First-principles data

When Na3SH in Pm-3m is calculated with PET-OMat-S (machine-learned potential), the modulus of rigidity (Hill average) is 22.21 GPa, the Young's modulus E in the Hill approximation is 53.00 GPa, the C11 is 61.52 GPa, the C12 is 12.38 GPa, the C44 is 20.77 GPa and the Poisson's ratio from the Hill-averaged bulk and shear moduli is 0.193.